Simulation summary

Crystal  Symmetry  Functional  Average distance between N and its 4 nearest neighbours [Å]  Average distance between C and its 4 nearest neighbours [Å]
Zr3Ti6CN2  C2/m  r2SCAN meta-GGA  2.055  2.077